Computed values

r²SCAN-L gives a sheet of TiSn3S3Se5 (Pm) (2 layers) (remark: doubtful) an electron affinity χ of 5.8 eV.
PBEsol+D3(BJ) gives an ordered AgCl0.5Br0.5(010) slab (#42) (17.7 Å film) an electron affinity χ of 4.5 eV.
r2SCAN predicts that a zircon-type YbVO4(110) slab (4.9 Å film) (remark: doubtful; 4f levels left out) has an electron affinity χ of 4.5 eV.
HSE06 gives a SrSnO3(110) slab (#63) (9.2 Å film) an electron affinity χ of 2.5 eV.
r²SCAN+D3(BJ) predicts that a freestanding sheet of HfZrS2Te2 (#8) (1 layer) has an electron affinity χ of 5.0 eV.
r2SCAN predicts that a Mg2CdZn2S5(100) slab (#119) (3.9 Å film) has an electron affinity χ of 3.2 eV.
PBEsol predicts that a BaScAuSe3(010) slab (#11) (4.1 Å film) has an electron affinity χ of 3.6 eV.
r²SCAN+D3(BJ) predicts that a freestanding sheet of ordered WS1.5Se0.5 (#11) (2 layers) has an electron affinity χ of 3.7 eV.
r2SCAN gives a Cu2InAlSe4(100) slab (#121) (11.3 Å film) an electron affinity χ of 4.2 eV.
mBEEF predicts that a BaWN3(010) slab (#12) (7.7 Å film) has an electron affinity χ of 1.8 eV.
r2SCAN gives a NaNiO2(010) slab (#14) (9.0 Å film) an electron affinity χ of 3.9 eV.
HSE06 predicts that a Hf2N2Se(11-20) slab (#194) (5.4 Å film) has an electron affinity χ of 4.7 eV.